DFT results

Task: estimate the PET-OMat-S (machine-learned potential) result for monoclinic Ge3S2Se in P2/m.
Answer: ΔH_f -0.20 eV atom⁻¹

Task: estimate the RPBE result for cubic cobalt silicide (CoSi) in Fm-3m (remark: doubtful: it includes the strain energy of another functional's geometry).
Answer: ΔH_f 0.18 eV atom⁻¹
In experiments on CoSi (P213), the formation enthalpy is -100 kJ/mol (298 K).

Task: estimate the MS2 result for triclinic Sb2Sn2Te5 in P-1 (ordered P-1 structure with 39% unlike-atom pairs) (remark: doubtful: it includes the strain energy of another functional's geometry).
Answer: ΔH_f -0.15 eV atom⁻¹

Task: estimate the vdW-DF-cx result for tetragonal BClHfN2 in I-4m2.
Answer: ΔH_f -1.46 eV atom⁻¹

Task: estimate the DFT (PBE) result for AuInHf2O6 in P4/mmm.
Answer: ΔH_f -2.00 eV atom⁻¹

Q: What does MACE-MPA-0 (machine-learned potential) give for Ga2B4N5As in P3m1 (remark: doubtful: it includes the strain energy of another functional's geometry)?
A: The ΔH_f is -0.54 eV atom⁻¹.

Q: What does optB88-vdW give for cubic barium zirconium tin oxide (Ba2ZrSnO6) in Fm-3m?
A: The ΔH_f is -3.21 eV atom⁻¹.

Task: estimate the PBE+D4 result for trigonal Ga4SeTe3 in P-3m1 (ordered P-3m1 structure with 0% unlike-atom pairs) (remark: doubtful: it includes the strain energy of another functional's geometry).
Answer: ΔH_f -0.33 eV atom⁻¹

Q: What does PET-OMat-S (machine-learned potential) give for CuGaCl4 in P2/m (remark: doubtful: it includes the strain energy of another functional's geometry)?
A: The ΔH_f is -0.95 eV atom⁻¹.

Q: What does DFT (r2SCAN) give for RbCu4S3 in P4/mmm?
A: The ΔH_f is -0.54 eV atom⁻¹.

Task: estimate the DFT (PBEsol) result for monoclinic tantalum platinum selenide (TaPtSe4) in P2/m (remark: doubtful: it includes the strain energy of another functional's geometry).
Answer: ΔH_f -0.46 eV atom⁻¹

Task: estimate the DFT (LDA) result for rhombohedral copper manganese telluride (CuMnTe2) in R-3m (remark: doubtful: it includes the strain energy of another functional's geometry).
Answer: ΔH_f 0.17 eV atom⁻¹

Task: estimate the DFT (r2SCAN) result for orthorhombic As5In8P3 in Amm2 (ordered Amm2 structure with 54% unlike-atom pairs).
Answer: ΔH_f -0.38 eV atom⁻¹

Task: estimate the DFT (PBE) result for SrHfSb2S2 in P4mm.
Answer: ΔH_f -0.98 eV atom⁻¹

Task: estimate the rev-vdW-DF2 result for trigonal Se2TaTe2W in P3m1.
Answer: ΔH_f -0.40 eV atom⁻¹

Task: estimate the TPSS result for Ga2Si2O7 in C2/c (remark: doubtful: it includes the strain energy of another functional's geometry).
Answer: ΔH_f -2.40 eV atom⁻¹

Q: What does rVV10 give for trigonal tantalum tin sulfide (TaSn2S6) in P-3m1?
A: The ΔH_f is -0.67 eV atom⁻¹.

Q: What does DFT (PBE) give for tetragonal AsBiSe4 in I4_1/a?
A: The ΔH_f is 0.02 eV atom⁻¹.

Q: What does PET-OMat-S (machine-learned potential) give for rhombohedral titanium vanadium carbide (Ti4VC5) in R-3m?
A: The ΔH_f is -0.80 eV atom⁻¹.

Q: What does DFT (PBEsol) give for ScCo6AsP3 in P-6m2 (remark: doubtful: it includes the strain energy of another functional's geometry)?
A: The ΔH_f is -0.77 eV atom⁻¹.

Q: What does MACE-MPA-0 (machine-learned potential) give for IrPd3Si4 in Pm?
A: The ΔH_f is -0.59 eV atom⁻¹.

Q: What does PET-OMat-S+D3(BJ) (machine-learned potential) give for Sb3Al3PAs5 in P3m1?
A: The ΔH_f is -0.01 eV atom⁻¹.

Q: What does SCAN give for PbCd3Se2Te2 in Pm (remark: doubtful: it includes the strain energy of another functional's geometry)?
A: The ΔH_f is -0.47 eV atom⁻¹.

Q: What does MACE-MPA-0 (machine-learned potential) give for rhombohedral Cu-Ni-Ag compound Cu2NiAg in R3m?
A: The ΔH_f is 0.15 eV atom⁻¹.